Computed values

gas-phase dissociative ionization e⁻ + ZnH(OtBu) → ZnH⁺ + OtBu + 2 e⁻ by B2GP-PLYP-D3(BJ)//ωB97X-D3(BJ) (remark: not checked against measurements) -> thermochemical threshold energy at 0 K 11.77 eV
reaction HfCl2Br2(g) + e⁻ → HfClBr2⁺(g) + Cl(g) + 2e⁻ by ωB97M-V//ωB97X-D3(BJ) (remark: not checked against measurements) -> thermochemical threshold energy at 0 K 12.88 eV